Q: What does PBEsol on r2SCAN+rVV10 geometries give for the TaN/o-Hf0.5Zr0.5O2/TaN stack in short circuit ((001)-oriented Pca2_1 film, Ta-terminated (111) electrodes) (8 cation planes thick, ordered alloy, rock-salt TaN strained to fit the film, abrupt single-domain model, polarization counted from cubic fluorite, with 1/2 O removed and 1/2 F added for each outermost cation at its top interface, at the top electrode) (remark: the same calculation in r2SCAN+rVV10 missed its lab check; an electrode reconstructed; includes any change in the interface's bonding)?
A: The ferroelectric modulation of the electron barrier height (polarisation away from minus towards the electrode) is -0.33 eV.

Q: What does PBEsol with a finer k-mesh on r2SCAN+rVV10 geometries give for the TiN/o-Hf0.5Zr0.5O2/TiN stack in short circuit ((001)-oriented Pca2_1 film, Ti-terminated (111) electrodes) (8 cation planes thick, ordered alloy, rock-salt TiN strained to fit the film, abrupt single-domain model, polarization counted from cubic fluorite, with 1/2 O removed and 1/2 F added for each outermost cation at its top interface, at the top electrode) (remark: the same calculation in r2SCAN+rVV10 missed its lab check; includes any change in the interface's bonding)?
A: The ferroelectric modulation of the electron barrier height (polarisation away from minus towards the electrode) is 0.12 eV.

Q: What does LDA on r2SCAN+rVV10 geometries give for ferroelectric orthorhombic (Pca2_1) Hf0.5Zr0.5O2(111) sandwiched between short-circuited Rh(111) electrodes (6 cation planes thick, ordered alloy, fcc Rh strained to fit the film, abrupt single-domain model, polarization counted from cubic fluorite, with 1/2 O removed and 1/2 N added for each outermost cation at its top interface, at the bottom electrode) (remark: the same calculation in r2SCAN+rVV10 missed its lab check; includes any change in the interface's bonding)?
A: The ferroelectric modulation of the electron barrier height (polarisation away from minus towards the electrode) is -0.16 eV.

Task: estimate the PBEsol with a finer k-mesh on r2SCAN+rVV10 geometries result for a ferroelectric o-phase (Pca21) ZrO2 (001) layer between two grounded Au (111) contacts (8 cation planes thick, fcc Au strained to fit the film, abrupt single-domain model, polarization counted from cubic fluorite) (remark: the same calculation in r2SCAN+rVV10 missed its lab check; an electrode reconstructed; includes any change in the interface's bonding).
Answer: ferroelectric modulation of the electron barrier height (polarisation away from minus towards the electrode) -0.18 eV